DFT results

- ruthenium (space group P63/mmc), substitutional Cu-Cu pair on Ru sites, 96-site supercell, pair separation 2.63 Å, lattice-site separation 2.65 Å, 4 common host neighbors: PBEsol on rescaled r2SCAN geometries (remark: the same calculation in r2SCAN missed its lab check on indium's pairs in Cu and Ag) binding energy (positive if they attract) 0.231 eV